amorphous ZrSiO4, one H2 molecule, at one cell's bottleneck, in a ring of 3 Zr, 3 Si and 6 O atoms, centred 1.27 Å from the nearest atom of the undisturbed glass, closest contact H to O 1.94 Å by r2SCAN on r2SCAN+rVV10 geometries (remark: not checked against measurements; a learned potential made the glass; bonds of the glass change) → permeation barrier (highest point on the lowest-barrier path through the glass, relative to the free gas) 1.41 eV, activation energy for diffusion, from the most stable site to the top of the easiest path through the glass 1.36 eV
rearranged, initially bare m-ZrO2(001) slab with O replaced at an areal density of 2.8 nm⁻² by 2 F per O, removal of one surface atom as ZrF4(g), 1.07 nm² cell by rev-vdW-DF2//r2SCAN+rVV10 (remark: not checked against measurements; an upper bound) → lowest-energy removal cost among the sites examined, any ligands taken off the surface 5.58 eV